Calculated properties

1. strontium tin titanium oxide Sr2SnTiO6 (No. 25): DFT-PBE ΔHf -2.6 eV per atom
2. Mo3NbN4 (Pm-3m): DFT-PBE C11 588.5 GPa, C12 192.9 GPa, C44 -2.90 GPa
3. tantalum vanadium sulfide Ta3VS10 (No. 99): DFT-PBEsol (remark: doubtful: it includes the strain energy of another functional's geometry) ΔHf -0.4 eV per atom
4. potassium tin chloride KSn2Cl5 (No. 140), pressurized to 4 GPa: DFT-PBEsol mean atomic volume 23 Å³ per atom
5. YSc2GaN4 (C2/m), -3.6% uniaxial strain along [001]: DFT-PBEsol calculated bandgap 0.2 eV
6. ordered W0.5Mo0.5Al5 (No. 149): PET-OMat-S (machine-learned potential) (remark: without LO-TO splitting) highest optical phonon frequency at Γ 392 cm⁻¹
7. ZrSi5N8 (No. 6): GFN1-xTB (tight binding) (remark: without LO-TO splitting) highest optical phonon frequency at Γ 948 cm⁻¹
8. hcp Ir (P63/mmc), at 20 GPa: DFT-PBEsol lowest Γ-point phonon frequency excluding acoustic modes (imaginary reported as negative) 142.4 cm⁻¹